optB88-vdW run on LaPt2ZnSi (space group P4/nmm) finished: electronic DOS in a window of about ±0.4 eV centered on the Fermi energy = 0.670 states/eV per atom
GGA-PBEsol run on Ca2AgInSe4 (space group I-42m) finished: mean atomic volume = 30.8 A^3/atom
r2SCAN meta-GGA run on monoclinic CoI2O6 (space group P21, #4), (001) slab, 9.3 Å film finished: largest on-site spin moment = 2.596 μB
r2SCAN+rVV10 run on cobalt(III) chloride, neutral vacancy on the Cl sublattice (VCl) in a sheet, 32-atom cell (remark: doubtful: the cell isn't fully relaxed) finished: WF = 7.24 eV